{"compound": "WCl₆ adsorbed on the clean Rh(111) surface", "system": "coverage 1.01 per nm², intact", "method": "rev-vdW-DF2", "remark": "at best metastable, as a reacted form is lower in r2SCAN+rVV10", "length of the shortest adsorbate-to-surface W-Rh bond [Å]": 2.58}